DFT results

- K2Te5 in C2/m: DFT (r2SCAN) hole mass (harmonic mean over directions) 0.341 m_e
- CsK5P2 in P3m1, same cell size and shape as RbK5P2: r²SCAN-L (remark: doubtful) hole mass (harmonic mean over directions) 2.172 m_e